Relaxed structures from a DFT study of Ag on Ga's site in GaAs (F-43m)

They can include metastable forms and reference structures, such as a clean host or a free molecule. Learned potentials proposed many of the starting structures, and made any amorphous part.

A periodic cell (AgAs128Ga127, net moment 2 μB), relaxed in HSE06:
256
Lattice="-11.3671 11.3671 11.3671 11.3671 -11.3671 11.3671 11.3671 11.3671 -11.3671" pbc="T T T"
Ga 11.366 8.533 -8.535
As 7.106 7.107 -7.108
As 12.79 7.104 -7.103
As 9.948 9.948 -7.104
As 7.101 12.79 -7.102
Ga 5.685 5.685 -5.686
Ga 11.364 5.683 -5.683
Ga 8.525 8.525 -5.685
Ga 5.681 11.364 -5.682
As 7.106 4.264 -4.265
As 12.788 4.263 -4.263
As 4.264 7.105 -4.264
As 9.946 7.105 -4.263
As 7.104 9.946 -4.263
As 4.262 12.789 -4.262
Ga 5.685 2.842 -2.842
Ga 11.367 2.841 -2.841
Ga 2.842 5.683 -2.841
Ga 8.527 5.684 -2.841
Ga 14.21 5.682 -2.84
Ga 5.683 8.526 -2.841
Ga 11.368 8.525 -2.842
Ga 2.84 11.367 -2.84
Ga 8.524 11.368 -2.841
Ga 5.681 14.211 -2.84
As 7.105 1.42 -1.421
As 12.789 1.421 -1.421
As 1.489 1.485 -1.431
As 4.287 4.285 -1.423
As 9.947 4.263 -1.421
As 15.631 4.259 -1.422
As 1.42 7.103 -1.421
As 7.113 7.113 -1.423
As 12.789 7.104 -1.42
As 4.262 9.947 -1.421
As 9.947 9.948 -1.422
As 1.42 12.791 -1.421
As 7.103 12.789 -1.42
As 4.258 15.634 -1.422
Ga 5.683 0.003 0.003
Ga 11.368 -0.001 -0.001
Ga 8.526 2.841 -0.002
Ga 14.209 2.842 0.001
Ga 19.894 2.831 -0.008
Ga 2.872 2.868 0.009
Ga 0.003 5.68 0.003
Ga 5.698 5.698 0.003
Ga 11.368 5.684 0.001
Ga 2.841 8.525 -0.002
Ga 8.53 8.531 0.002
Ga -0.001 11.368 -0.001
Ga 5.683 11.368 0.001
Ga 2.841 14.211 0.001
As 7.105 -1.422 1.421
As 12.789 -1.421 1.421
As 4.274 1.427 1.431
As 9.945 1.417 1.417
As 15.63 1.419 1.419
As 1.429 4.27 1.428
As 7.109 4.264 1.419
As 12.788 4.262 1.421
As 18.469 4.262 1.423
As -1.421 7.103 1.421
As 4.264 7.107 1.419
As 9.948 7.106 1.421
As 1.416 9.945 1.416
As 7.105 9.948 1.421
As -1.421 12.791 1.421
As 4.261 12.789 1.42
As 1.418 15.633 1.419
As 1.492 -1.421 1.491
As -1.434 1.485 1.488
Ga 5.686 -2.842 2.844
Ga 11.366 -2.841 2.842
Ga 8.526 -0.002 2.842
Ga 14.209 0.001 2.843
Ga 19.893 -0.008 2.836
Ga 5.692 2.845 2.846
Ga 11.368 2.835 2.835
Ga 17.048 2.839 2.84
Ga -2.841 5.683 2.842
Ga 2.845 5.689 2.845
Ga 8.527 5.682 2.839
Ga 14.208 5.685 2.842
Ga -0.002 8.525 2.841
Ga 5.681 8.527 2.838
Ga 11.366 8.526 2.845
Ga -2.841 11.367 2.841
Ga 2.833 11.368 2.833
Ga 8.525 11.366 2.845
Ga 0 14.211 2.841
Ga 5.684 14.208 2.842
Ga 2.84 17.051 2.84
Ga 2.878 0.004 2.877
Ga 0.01 2.866 2.87
As 4.247 9.945 4.248
As 7.107 -4.265 4.265
As 12.789 -4.263 4.263
As 4.292 -1.425 4.292
As 9.948 -1.421 4.264
As 15.632 -1.422 4.26
As 1.431 1.427 4.273
As 7.109 1.419 4.265
As 12.788 1.421 4.263
As -1.423 4.283 4.285
As 4.263 4.262 4.263
As 9.945 4.251 4.251
As 15.629 4.263 4.264
As -4.265 7.105 4.264
As 1.419 7.107 4.264
As 7.099 7.099 4.253
As 12.787 7.104 4.264
As -1.421 9.947 4.263
As 9.944 9.945 4.265
As -4.262 12.789 4.262
As 1.419 12.789 4.261
As 7.102 12.788 4.263
As -1.422 15.634 4.258
As 4.263 15.63 4.263
Ga 5.684 -5.686 5.685
Ga 11.364 -5.684 5.683
Ga 2.844 -2.842 5.686
Ga 8.527 -2.842 5.685
Ga 14.209 -2.841 5.683
Ga 0.003 0.003 5.682
Ga 5.702 0.003 5.702
Ga 11.368 0.001 5.685
Ga -2.842 2.842 5.685
Ga 2.846 2.845 5.692
Ga 8.527 2.839 5.683
Ga 14.207 2.843 5.686
Ga -5.686 5.685 5.685
Ga 0.003 5.697 5.698
Ga 5.682 5.682 5.682
Ga 11.363 5.668 5.668
Ga -2.841 8.526 5.684
Ga 2.838 8.526 5.682
Ga 8.515 8.516 5.675
Ga 14.2 8.53 5.691
Ga -5.682 11.364 5.681
Ga 0 11.368 5.683
Ga 5.663 11.364 5.663
Ga 11.365 11.366 5.689
Ga -2.84 14.211 5.681
Ga 2.841 14.209 5.684
Ga 8.528 14.201 5.69
As 12.789 -7.105 7.104
As 4.264 -4.265 7.107
As 9.947 -4.264 7.106
As 1.421 -1.421 7.105
As 7.116 -1.423 7.116
As 12.789 -1.421 7.104
As -1.422 1.42 7.105
As 4.265 1.419 7.109
As 9.949 1.422 7.107
As -4.265 4.264 7.106
As 1.419 4.264 7.109
As 7.099 4.254 7.1
As 12.787 4.266 7.105
As -7.108 7.107 7.107
As -1.423 7.113 7.113
As 4.252 7.099 7.099
As 9.935 7.075 7.074
As -4.263 9.946 7.105
As 1.42 9.948 7.105
As 7.067 9.934 7.068
As 12.772 9.94 7.117
As -7.102 12.79 7.102
As -1.421 12.789 7.103
As 4.262 12.788 7.102
As 9.937 12.771 7.115
As 7.105 15.626 7.106
Ga 8.525 -5.686 8.525
Ga 5.684 -2.842 8.527
Ga 11.368 -2.843 8.526
Ga 2.842 -0.002 8.526
Ga 8.532 0.002 8.532
Ga -0.002 2.841 8.526
Ga 5.682 2.839 8.528
Ga 11.366 2.846 8.527
Ga -2.842 5.684 8.527
Ga 2.838 5.682 8.527
Ga 8.516 5.677 8.517
Ga 14.199 5.694 8.531
Ga -5.684 8.525 8.525
Ga 0.002 8.53 8.53
Ga 5.674 8.516 8.516
Ga 11.311 8.512 8.51
Ga 8.498 11.312 8.5
Ga -2.842 11.368 8.524
Ga 2.844 11.366 8.526
Ga 5.688 14.201 8.529
As 9.947 -7.106 9.948
As 7.105 -4.264 9.947
As 4.263 -1.421 9.948
As 9.948 -1.423 9.949
As 1.417 1.417 9.946
As 7.106 1.422 9.949
As -1.421 4.263 9.948
As 4.25 4.25 9.946
As 9.945 4.267 9.945
As -4.263 7.105 9.947
As 1.421 7.105 9.948
As 7.072 7.074 9.935
As 12.771 7.121 9.941
As -7.104 9.948 9.948
As -1.422 9.948 9.948
As 4.264 9.944 9.944
As 9.89 9.907 9.894
As 7.113 12.772 9.937
Ga 8.506 8.51 11.311
Ag 11.348 11.338 11.346
Ga 5.682 -5.684 11.364
Ga 2.841 -2.841 11.367
Ga 8.525 -2.843 11.368
Ga -0.001 -0.001 11.368
Ga 5.684 0.001 11.368
Ga -2.841 2.841 11.367
Ga 2.835 2.835 11.368
Ga 8.526 2.846 11.367
Ga -5.683 5.682 11.365
Ga 0.001 5.684 11.368
Ga 5.666 5.667 11.364
Ga 11.365 5.692 11.366
Ga -8.533 8.533 11.366
Ga -2.842 8.525 11.368
Ga 2.844 8.526 11.367
Ga 5.688 11.366 11.366
As 4.262 -4.263 12.789
As 1.421 -1.421 12.79
As 7.104 -1.421 12.789
As -1.421 1.421 12.79
As 4.262 1.421 12.789
As -4.263 4.263 12.789
As 1.42 4.262 12.789
As 7.104 4.265 12.788
As -7.103 7.103 12.791
As -1.421 7.103 12.789
As 4.263 7.103 12.788
As 9.94 7.121 12.772
As 7.114 9.939 12.772
Ga 5.682 -2.841 14.21
Ga 2.842 0.001 14.21
Ga 0 2.841 14.21
Ga 5.685 2.843 14.208
Ga -2.841 5.682 14.21
Ga 2.841 5.684 14.208
Ga 8.53 5.694 14.2
Ga 5.689 8.529 14.201
As 4.259 -1.422 15.633
As 1.419 1.418 15.631
As -1.422 4.258 15.633
As 4.263 4.263 15.629
Ga 2.84 2.839 17.049
Ga 2.836 -0.006 19.895
Ga -0.007 2.83 19.897

A periodic cell (AgAs128Ga127, charge -1, net moment 1 μB), relaxed in HSE06:
256
Lattice="-11.3671 11.3671 11.3671 11.3671 -11.3671 11.3671 11.3671 11.3671 -11.3671" pbc="T T T"
As 12.783 9.948 -9.942
Ga 11.365 8.524 -8.526
As 9.95 9.948 -7.109
Ga 8.533 8.525 -5.692
Ga 14.205 8.523 -5.686
Ga 5.686 11.368 -5.687
As 7.099 4.269 -4.258
As 4.26 7.106 -4.26
As 9.947 7.104 -4.263
As 15.625 7.104 -4.267
As 7.119 9.948 -4.277
Ga 5.701 8.531 -2.861
Ga 5.677 2.847 -2.837
Ga 11.361 2.861 -2.823
Ga 2.829 5.695 -2.83
Ga 8.523 5.687 -2.838
Ga 14.204 5.681 -2.846
Ga 11.367 8.524 -2.841
Ga 2.848 11.374 -2.844
Ga 8.529 11.369 -2.845
Ga 5.687 14.214 -2.847
As 4.295 9.953 -1.455
As 7.098 1.427 -1.413
As 12.784 1.423 -1.421
As 4.257 4.267 -1.418
As 9.943 4.278 -1.405
As 15.622 4.259 -1.425
As 1.419 7.106 -1.403
As 7.103 7.107 -1.422
As 12.789 7.105 -1.42
As 9.946 9.946 -1.42
As 7.112 12.794 -1.426
As 4.266 15.637 -1.426
As 1.419 18.47 -1.42
Ga 5.679 0.002 0.005
Ga 2.835 2.846 0.003
Ga 8.522 2.846 0.005
Ga 14.204 2.839 -0.001
Ga 19.883 2.839 -0.009
Ga 5.677 5.69 0.003
Ga 11.367 5.692 0.009
Ga 17.048 5.677 -0.006
Ga 8.52 8.528 0.001
Ga 2.856 8.574 -0.021
Ga 0.052 11.347 0.021
Ga 5.685 11.376 -0.009
Ga 11.367 11.365 0.002
Ga 2.848 14.212 -0.007
Ga 0.001 17.045 0.001
Ga 2.832 19.892 0.009
As 7.104 -1.421 1.422
As 18.471 -1.422 1.421
As 4.259 1.422 1.423
As 9.945 1.421 1.422
As 15.614 1.406 1.419
As 18.436 4.229 1.415
As 1.408 4.266 1.407
As 7.102 4.266 1.423
As 12.788 4.264 1.423
As 4.256 7.117 1.407
As 9.943 7.109 1.426
As 7.099 9.948 1.419
As 1.5 9.964 1.404
As -1.41 12.759 1.433
As 4.295 12.823 1.414
As 1.42 15.624 1.421
As -1.422 18.468 1.421
As 4.261 18.471 1.423
Ga 5.683 -2.843 2.843
Ga 11.365 -2.841 2.843
Ga 17.05 -2.843 2.843
Ga 2.841 0.002 2.845
Ga 8.526 -0.002 2.843
Ga 14.199 -0.008 2.843
Ga 19.892 0.004 2.839
Ga 5.685 2.84 2.842
Ga 11.367 2.842 2.843
Ga 17.03 2.824 2.837
Ga -0.002 2.852 2.841
Ga 2.836 5.688 2.822
Ga 8.522 5.684 2.845
Ga 14.214 5.685 2.84
Ag -0.018 8.541 2.826
Ga 5.672 8.526 2.841
Ga 11.368 8.526 2.841
Ga 2.856 11.389 2.793
Ga 8.52 11.366 2.839
Ga 0.002 14.193 2.845
Ga 5.701 14.229 2.837
Ga -2.842 17.045 2.844
Ga 2.839 17.045 2.84
Ga -2.82 11.346 2.893
As 7.105 -4.262 4.265
As 12.785 -4.26 4.266
As 4.263 -1.421 4.265
As 9.945 -1.421 4.267
As 15.628 -1.423 4.264
As 1.419 1.424 4.262
As 7.105 1.419 4.265
As 12.786 1.42 4.265
As 18.469 1.421 4.26
As -1.436 4.266 4.252
As 4.263 4.261 4.259
As 9.945 4.262 4.265
As 15.631 4.264 4.262
As -4.246 7.106 4.261
As 1.465 7.055 4.311
As 7.1 7.106 4.261
As 12.79 7.107 4.261
As 9.943 9.942 4.258
As -1.438 9.963 4.345
As 4.257 9.961 4.251
As 1.419 12.771 4.261
As 7.103 12.79 4.26
As -1.422 15.624 4.262
As 4.26 15.628 4.262
As -4.263 18.47 4.262
As 1.418 18.468 4.261
Ga 11.364 -5.682 5.689
Ga 17.045 -5.68 5.687
Ga 8.525 -2.843 5.69
Ga 14.206 -2.839 5.689
Ga 0.002 0.002 5.684
Ga 5.687 -0.002 5.689
Ga 11.368 0 5.69
Ga -2.84 2.846 5.678
Ga 2.839 2.845 5.682
Ga 8.527 2.838 5.689
Ga 14.211 2.847 5.68
Ga -5.673 5.695 5.672
Ga -0.021 5.686 5.682
Ga 5.679 5.685 5.682
Ga 11.368 5.687 5.68
Ga 2.836 8.546 5.679
Ga 8.522 8.522 5.684
Ga -2.864 8.572 5.7
Ga -5.687 11.374 5.691
Ga -0.048 11.389 5.7
Ga 5.677 11.364 5.677
Ga 11.367 11.358 5.675
Ga -2.849 14.212 5.691
Ga 2.829 14.198 5.672
Ga 8.523 14.206 5.68
Ga -0.003 17.045 5.682
Ga 5.678 17.048 5.68
As 12.786 -7.103 7.107
As 9.945 -4.262 7.111
As 1.422 -1.421 7.106
As 7.108 -1.421 7.113
As 12.787 -1.42 7.111
As -1.42 1.422 7.102
As 4.263 1.422 7.106
As 9.945 1.417 7.113
As 15.633 1.426 7.098
As -4.261 4.267 7.101
As 1.416 4.26 7.107
As 7.102 4.262 7.106
As 12.788 4.268 7.1
As -7.103 7.106 7.103
As -1.436 7.116 7.101
As 4.262 7.108 7.105
As 9.945 7.102 7.106
As 7.102 9.945 7.101
As -4.298 9.953 7.138
As 1.408 9.961 7.1
As -1.428 12.823 7.138
As 4.257 12.786 7.1
As 9.943 12.773 7.09
As 1.419 15.628 7.103
As 7.099 15.626 7.098
Ga 8.518 -5.69 8.523
Ga 5.68 -2.848 8.523
Ga 11.369 -2.844 8.542
Ga 2.846 -0.002 8.53
Ga 8.541 -0.016 8.547
Ga -0.001 2.839 8.529
Ga 5.689 2.836 8.532
Ga 11.373 2.846 8.522
Ga -2.84 5.69 8.521
Ga 2.839 5.685 8.522
Ga 8.527 5.679 8.529
Ga 14.211 5.687 8.521
Ga -5.704 8.531 8.544
Ga -0.002 8.526 8.515
Ga 5.685 8.526 8.527
Ga 11.367 8.524 8.526
Ga -8.53 11.368 8.528
Ga -2.851 11.376 8.528
Ga 2.835 11.364 8.521
Ga 8.522 11.362 8.522
Ga 5.677 14.205 8.52
As 12.784 -9.946 9.945
As 9.939 -7.138 9.912
As 7.096 -4.267 9.939
As 1.423 1.418 9.949
As 12.792 1.431 9.937
As -1.42 4.265 9.945
As 4.263 4.261 9.945
As -4.265 7.107 9.947
As 1.419 7.106 9.944
As 7.105 7.102 9.948
As -1.424 9.948 9.942
As 4.259 9.945 9.945
As 9.945 9.945 9.946
As 7.098 12.78 9.941
As 4.27 -1.421 9.951
As 9.958 -1.432 9.975
As 7.111 1.414 9.954
As 9.945 4.255 9.95
As -7.12 9.948 9.962
Ga 11.32 -5.7 11.345
Ga 11.364 -11.364 11.368
Ga 8.547 -2.892 11.39
Ga 2.847 -2.843 11.368
Ga 5.705 -0.016 11.383
Ga -2.838 2.845 11.365
Ga 2.846 2.838 11.37
Ga 8.541 2.82 11.383
Ga -5.681 5.687 11.366
Ga 0.002 5.684 11.365
Ga 5.687 5.678 11.37
Ga -2.842 8.528 11.364
Ga 2.841 8.522 11.365
Ga 8.526 8.525 11.369
Ga -0.003 11.366 11.364
Ga 5.679 11.363 11.365
As 9.943 -9.942 12.786
As 4.268 -4.262 12.788
As 9.93 -4.346 12.772
As 1.424 -1.421 12.789
As 7.133 -1.433 12.8
As -1.421 1.421 12.788
As 4.27 1.417 12.788
As -4.248 4.278 12.786
As 1.422 4.261 12.788
As 7.108 4.255 12.788
As -1.417 7.109 12.786
As 4.263 7.102 12.788
As 1.416 9.942 12.786
Ga 8.503 -5.7 14.163
Ga 5.699 -2.845 14.212
Ga 2.847 -0.001 14.211
Ga 0 2.841 14.21
Ga 5.68 2.845 14.215
Ga -2.834 5.692 14.21
Ga 2.838 5.687 14.211
As 4.268 -1.421 15.629
As 1.422 1.42 15.629
As 7.095 1.429 15.634
As -1.42 4.264 15.631
As 4.257 4.267 15.631
Ga 2.846 -2.839 17.049
Ga 2.837 2.846 17.054
As 1.421 -1.423 18.47
As 4.255 1.426 18.476
Ga -0.006 2.823 19.873

A periodic cell (AgAs128Ga127, charge -2), relaxed in HSE06:
256
Lattice="-11.3671 11.3671 11.3671 11.3671 -11.3671 11.3671 11.3671 11.3671 -11.3671" pbc="T T T"
Ga 11.423 8.528 -8.528
Ga 8.528 11.423 -8.528
As 7.112 7.112 -7.113
As 12.791 7.079 -7.079
As 9.951 9.951 -7.129
As 7.078 12.791 -7.078
Ga 5.693 5.693 -5.693
Ga 11.377 5.67 -5.67
Ga 8.542 8.542 -5.703
Ga 5.669 11.376 -5.67
As 7.112 4.269 -4.269
As 4.269 7.112 -4.269
As 9.949 7.107 -4.269
As 7.108 9.948 -4.269
As 12.791 4.249 -4.25
As 4.249 12.791 -4.249
Ga 5.683 2.851 -2.85
Ga 2.85 5.683 -2.85
Ga 11.369 2.834 -2.834
Ga 17.07 2.825 -2.825
Ga 8.531 5.69 -2.848
Ga 14.215 5.676 -2.836
Ga 5.69 8.531 -2.848
Ga 11.371 8.526 -2.849
Ga 2.833 11.369 -2.834
Ga 8.527 11.371 -2.849
Ga 5.676 14.215 -2.836
Ga 2.824 17.07 -2.825
As 1.453 1.454 -1.453
As 7.096 1.421 -1.421
As 12.792 1.416 -1.416
As 18.496 1.416 -1.415
As 4.288 4.288 -1.424
As 9.945 4.262 -1.421
As 15.636 4.259 -1.418
As 1.421 7.096 -1.421
As 7.118 7.118 -1.424
As 12.788 7.104 -1.422
As 4.262 9.945 -1.421
As 9.951 9.95 -1.426
As 1.416 12.793 -1.416
As 7.105 12.788 -1.422
As 4.259 15.636 -1.418
As 1.416 18.497 -1.416
Ga 2.839 2.839 -0.056
Ag -0.001 0 0.001
Ga 5.66 0 0
Ga 11.367 0 0
Ga 17.074 0 0
Ga 8.518 2.84 -0.005
Ga 14.216 2.84 0.005
Ga 0 5.66 0
Ga 5.697 5.697 -0.01
Ga 11.367 5.684 0
Ga 2.84 8.518 -0.005
Ga 8.533 8.533 -0.002
Ga 0 11.367 0
Ga 5.684 11.367 0
Ga 2.841 14.216 0.004
Ga 0.001 17.074 0
As 7.096 -1.421 1.422
As 12.792 -1.417 1.416
As 18.496 -1.416 1.416
As 4.238 1.416 1.417
As 9.941 1.416 1.416
As 15.638 1.421 1.421
As 1.416 4.238 1.416
As 7.098 4.259 1.418
As 12.789 4.263 1.421
As -1.421 7.096 1.422
As 4.259 7.099 1.418
As 9.946 7.105 1.422
As 1.416 9.942 1.416
As 7.105 9.946 1.422
As -1.417 12.792 1.417
As 4.263 12.789 1.421
As 1.421 15.638 1.421
As -1.416 18.496 1.416
As 1.454 -1.454 1.454
As -1.455 1.455 1.455
Ga 11.369 -2.834 2.834
Ga 17.07 -2.826 2.825
Ga 2.839 -0.056 2.839
Ga 8.518 -0.005 2.841
Ga 14.216 0.004 2.84
Ga -0.057 2.839 2.84
Ga 5.664 2.826 2.825
Ga 11.365 2.834 2.833
Ga 2.825 5.664 2.825
Ga 8.519 5.677 2.836
Ga 14.202 5.691 2.848
Ga -0.004 8.518 2.841
Ga 5.677 8.519 2.836
Ga 11.362 8.527 2.849
Ga -2.834 11.369 2.834
Ga 2.834 11.365 2.834
Ga 8.527 11.363 2.849
Ga 0.005 14.216 2.84
Ga 5.69 14.203 2.848
Ga -2.825 17.07 2.825
Ga 5.683 -2.851 2.851
Ga 17.05 2.851 2.851
Ga -2.851 5.684 2.851
Ga 2.851 17.051 2.851
As 12.79 -4.249 4.25
As 1.416 1.416 4.239
As 9.943 4.249 4.249
As 4.249 9.943 4.249
As -4.249 12.791 4.25
As 7.112 -4.269 4.269
As 4.288 -1.424 4.289
As 9.945 -1.421 4.263
As 15.636 -1.419 4.259
As 7.098 1.418 4.259
As 12.789 1.421 4.262
As -1.425 4.289 4.289
As 4.254 4.255 4.255
As 15.622 4.269 4.269
As -4.27 7.112 4.269
As 1.418 7.099 4.26
As 7.098 7.098 4.255
As 12.784 7.108 4.269
As -1.421 9.945 4.263
As 9.946 9.946 4.271
As 1.421 12.789 4.262
As 7.108 12.785 4.269
As -1.418 15.635 4.259
As 4.269 15.622 4.269
Ga 5.693 -5.693 5.693
Ga 11.377 -5.67 5.671
Ga 2.85 -2.851 5.683
Ga 8.531 -2.848 5.69
Ga 14.215 -2.836 5.677
Ga -0.001 0 5.66
Ga 5.697 -0.01 5.697
Ga 11.367 0 5.683
Ga 2.825 2.825 5.665
Ga 8.519 2.836 5.676
Ga 14.202 2.848 5.69
Ga -2.851 2.851 5.684
Ga -5.694 5.693 5.693
Ga -0.01 5.697 5.698
Ga 5.674 5.674 5.674
Ga 11.356 5.67 5.67
Ga -2.848 8.531 5.691
Ga 2.836 8.52 5.677
Ga 8.516 8.516 5.684
Ga -5.671 11.377 5.67
Ga 0 11.367 5.684
Ga 5.67 11.357 5.67
Ga -2.836 14.215 5.677
Ga 2.848 14.202 5.69
As 7.112 -7.112 7.113
As 12.791 -7.079 7.08
As 4.269 -4.269 7.112
As 9.949 -4.269 7.108
As 1.421 -1.422 7.096
As 7.118 -1.424 7.118
As 12.788 -1.422 7.105
As -1.422 1.421 7.096
As 4.259 1.418 7.099
As 9.946 1.422 7.105
As -4.269 4.269 7.112
As 1.418 4.259 7.099
As 7.098 4.255 7.098
As 12.785 4.269 7.107
As -7.113 7.112 7.113
As -1.424 7.118 7.118
As 4.255 7.098 7.098
As 9.942 7.079 7.079
As -4.269 9.949 7.108
As 1.422 9.946 7.105
As 7.079 9.943 7.079
As -7.079 12.792 7.079
As -1.422 12.788 7.105
As 4.269 12.785 7.108
Ga 11.423 -8.529 8.529
Ga 8.542 -5.703 8.543
Ga 5.69 -2.848 8.531
Ga 11.371 -2.849 8.527
Ga 2.84 -0.005 8.518
Ga 8.533 -0.001 8.533
Ga -0.005 2.84 8.518
Ga 5.677 2.835 8.52
Ga 11.363 2.849 8.527
Ga -2.848 5.69 8.532
Ga 2.836 5.677 8.519
Ga 8.516 5.683 8.516
Ga -5.703 8.541 8.542
Ga -0.002 8.533 8.534
Ga 5.684 8.516 8.517
Ga 11.311 8.529 8.529
Ga 8.529 11.311 8.53
Ga -8.529 11.423 8.529
Ga -2.849 11.371 8.527
Ga 2.849 11.363 8.527
As 7.107 -4.268 9.949
As 4.262 -1.421 9.945
As 1.416 1.416 9.942
As 7.105 1.422 9.946
As 4.249 4.249 9.944
As -1.421 4.262 9.945
As 9.946 4.271 9.946
As -4.269 7.107 9.95
As 1.422 7.104 9.946
As 7.079 7.079 9.943
As 4.271 9.945 9.946
As 9.913 9.913 9.914
As 9.951 -7.129 9.952
As 9.95 -1.425 9.951
As -7.129 9.951 9.951
As -1.426 9.95 9.951
Ga 8.528 8.528 11.311
Ga 8.527 -8.528 11.424
Ga 5.669 -5.67 11.377
Ga 2.833 -2.834 11.369
Ga 8.526 -2.849 11.372
Ga 0 0 11.367
Ga 5.683 0 11.367
Ga -2.834 2.833 11.369
Ga 2.833 2.833 11.365
Ga 8.527 2.849 11.363
Ga -5.67 5.67 11.377
Ga 0 5.684 11.367
Ga 5.67 5.67 11.357
Ga -8.528 8.529 11.423
Ga -2.849 8.527 11.372
Ga 2.849 8.526 11.363
As 7.078 -7.078 12.792
As 4.249 -4.249 12.791
As 1.416 -1.417 12.793
As 7.104 -1.422 12.788
As -1.416 1.416 12.793
As 4.262 1.421 12.789
As -4.249 4.249 12.791
As 1.421 4.262 12.789
As 7.108 4.268 12.785
As -7.079 7.079 12.791
As -1.422 7.105 12.788
As 4.268 7.107 12.785
Ga 5.676 -2.835 14.215
Ga 2.84 0.005 14.216
Ga 0.004 2.84 14.217
Ga 5.69 2.848 14.203
Ga -2.836 5.677 14.215
Ga 2.847 5.69 14.203
As 4.259 -1.418 15.636
As 1.421 1.421 15.639
As -1.418 4.259 15.636
As 4.269 4.269 15.623
Ga 2.825 -2.825 17.07
Ga 0 0 17.074
Ga -2.825 2.825 17.07
Ga 2.85 2.851 17.051
As 1.416 -1.416 18.496
As -1.416 1.416 18.497
